K₄CuCl₅ in P2/c / r²SCAN / density: 2.16 g/cm³ / ΔE vs. competing phases: 25 meV atom⁻¹ / crystal binding energy relative to isolated atoms: 3.27 eV atom⁻¹